## neodymium-doped ZrO2 in the polar Pca2_1 phase, Nd on 6.25% of cation sites with compensating V_O on 1.56% of O sites, (001) film, 0% epitaxial strain, one Zr30Nd2O63 SQS supercell
r²SCAN+rVV10 results
mean net Bader charge of Nd: 2.20 e
mean net Bader charge of Zr: 2.69 e
mean net Bader charge of O: -1.35 e